{"compound": "MoMnAs", "system": "(110)-oriented film, about 8 Å thick (on the ordered crystal's own axes), with Cr for the outermost Mn", "method": "PBEsol", "workfunction [eV]": 4.20}